Q: What does HSE give for VRu$_{3}$ (space group #194)?
A: The DOS near E$_{F}$ (about ±0.2 eV) is 0.942 states/eV per atom.